Formula & Space group & Method & Result \\
\hline
HfZrTi2O8 & P2 & DFT-PBEsol & mean separation ⟨d⟩ between zirconium and its 6 closest neighbors 2.076 Å; mean separation ⟨d⟩ between hafnium and its 6 closest neighbors 2.058 Å \\
Pb$_4$HfZr$_3$S$_{12}$ & Pm & DFT (LDA) & mean separation ⟨d⟩ between zirconium and its 6 closest neighbors 2.532 Å; mean separation ⟨d⟩ between hafnium and its 6 closest neighbors 2.518 Å \\
ordered Zr$_{0.5}$Ti$_{0.5}$O$_2$ & P2/c & DFT-PBEsol & mean separation ⟨d⟩ between zirconium and its 6 closest neighbors 2.071 Å \\
TaZrSe$_4$ & C2/c & PBE+D3(BJ) & mean separation ⟨d⟩ between zirconium and its 6 closest neighbors 2.673 Å \\
Ba2Sr2HfZr3O12 & P-1 & DFT-r2SCAN & mean separation ⟨d⟩ between zirconium and its 6 closest neighbors 2.102 Å \\
Ti$_2$ZrVO$_8$ & C222 & DFT-PBE & mean separation ⟨d⟩ between zirconium and its 6 closest neighbors 2.079 Å \\
HfZr$_2$GeO$_8$ & P2/m & DFT-PBEsol & mean separation ⟨d⟩ between zirconium and its 6 closest neighbors 2.087 Å \\
ZrTaNbN$_3$ & Cm & DFT-PBE & mean separation ⟨d⟩ between zirconium and its 6 closest neighbors 2.266 Å \\
Hf$_3$ZrNbC$_3$N$_2$ & Imm2 & DFT-r2SCAN & mean separation ⟨d⟩ between zirconium and its 6 closest neighbors 2.305 Å \\
HfZrTi$_6$N$_8$ & P2/m & DFT-r2SCAN & mean separation ⟨d⟩ between zirconium and its 6 closest neighbors 2.244 Å; mean separation ⟨d⟩ between hafnium and its 6 closest neighbors 2.212 Å \\
Zr$_3$CN$_2$ & P2$_1$/m & DFT-r2SCAN & mean separation ⟨d⟩ between zirconium and its 6 closest neighbors 2.316 Å \\
Cr$_2$Ti$_2$HfZrN$_6$ & C2 & DFT-PBE & mean separation ⟨d⟩ between zirconium and its 6 closest neighbors 2.219 Å; mean separation ⟨d⟩ between hafnium and its 6 closest neighbors 2.192 Å \\